Ag2Cu2AlInGa2Se4Te4 (space group C2) by DFT-HSE06 → formation energy referenced to the C2 phases of AgCuAlGaSe2Te2 and AgCuInGaSe2Te2 3.777 meV per atom